When K₂CuSb (space group Cmcm) is calculated with HSEsol, the volume is 31.8 Å^3/atom.

When Hg₂CdF₄ (space group R3̄m) is calculated with GGA-PBE, the volume is 18.6 Å^3/atom.

When ZrTi6Ta (space group P-6m2) is calculated with r²SCAN, the volume is 18.1 Å^3/atom.

When KB(OH)4 (space group I41/a) is calculated with r²SCAN+rVV10, the volume is 9.1 Å^3/atom.

When PdIF (space group Pc) is calculated with r²SCAN+rVV10, the volume is 21.4 Å^3/atom.

We ran r²SCAN0 on CsB₂F₇ (space group P2₁/m) and found that its volume is 17.2 Å^3/atom.

We ran r²SCAN on ScNiC (space group P4₂/mmc) and found that its volume is 13.0 Å^3/atom.

When WOsIr₃Cu₅ (space group P4/mmm) (non-spin-polarized) is calculated with GGA-PBE, the volume is 13.4 Å^3/atom.

When RbFeSe₂ (space group I4̄m2) is calculated with r²SCAN+rVV10, the volume is 26.7 Å^3/atom.

We ran r²SCAN+rVV10 on K₂SrMgBi₂ (space group Pmc2₁) and found that its volume is 35.0 Å^3/atom.

We ran r²SCAN+rVV10 on NaCuFe₂O₄ (space group P2₁) and found that its volume is 13.7 Å^3/atom.

We ran r²SCAN on LiCu₃O₃ (space group P4/mmm) and found that its volume is 9.8 Å^3/atom.